Calculations on the gas-phase ion-pair formation e⁻ + ScI2(OH) → ScI(OH)⁺ + I⁻ + e⁻ with B2GP-PLYP-D3(BJ)//ωB97X-D3(BJ) (remark: not checked against measurements) yield a thermochemical threshold at 0 K of 7.44 eV.